DFT results

hexagonal gadolinium oxysulfide(10-11) surface (P-3m1, No. 164), film 5.9 angstroms in thickness / DFT (PBEsol) / CBM depth below vacuum: 1.76 eV
thortveitite-type calcium pyroarsenate(110) surface (C2/m, No. 12), film 5.5 angstroms in thickness / HISS (remark: doubtful: the cells may differ in a second way, such as a distortion that only some of them made, so their differences needn't come from the stated change) / CBM depth below vacuum: 2.17 eV
ordered Sn0.5Ge0.5Se2(101) surface (P-42c, No. 112), film 5.0 angstroms in thickness / hybrid DFT (HSE06) / CBM depth below vacuum: 4.13 eV
Cl6IrMgRb(11-20) surface (P312, No. 149), film 12.5 angstroms in thickness / DFT (PBEsol) / CBM depth below vacuum: 5.19 eV
Ba2Se3(010) surface (Cmc2_1, No. 36), film 4.4 angstroms in thickness / hybrid DFT (HSE06) / CBM depth below vacuum: 2.44 eV
tetragonal sodium thioantimonate(001) surface, film 10.8 angstroms in thickness / hybrid DFT (HSE06) / CBM depth below vacuum: 3.66 eV
Pb6S5Te (P2/m), (110) surface, 7.3 Å film / hybrid DFT (HSE06) / CBM depth below vacuum: 3.87 eV
ordered In0.5Al0.5As0.5Sb0.5(100) surface (Pmn2_1, No. 31), film 6.5 angstroms in thickness / hybrid DFT (HSE06) / CBM depth below vacuum: 4.14 eV
HgInPSe(11-20) surface (R3m, No. 160), film 6.3 angstroms in thickness / DFT (PBEsol) / CBM depth below vacuum: 4.33 eV
VSe2 (Cmce), sheet, 2 layers / HSE06+D3(BJ) (remark: doubtful) / CBM depth below vacuum: 5.35 eV
In3ScSe6Y2(010) surface (C2/m, No. 12), film 12.0 angstroms in thickness / hybrid DFT (HSE06) / CBM depth below vacuum: 2.83 eV
hexagonal lanthanum oxide(10-11) surface, film 11.8 angstroms in thickness / HISS+SOC / CBM depth below vacuum: 0.88 eV [experimental value: La2O3 (P-3m1): electron affinity 1.9 eV]
Be2Zn3Se5 (R3m), (11-20) surface, 7.7 Å film / DFT (PBEsol) / CBM depth below vacuum: 3.44 eV
CsCaBr3 (Cmcm), (100) surface, 4.3 Å film / HSE12s / CBM depth below vacuum: 2.36 eV
AuClCsRb(11-20) surface (R3m, No. 160), film 9.6 angstroms in thickness / DFT (PBEsol) / CBM depth below vacuum: 1.83 eV
As4BGa2In(010) surface (Cm, No. 8), film 9.8 angstroms in thickness / DFT-LDA / CBM depth below vacuum: 4.38 eV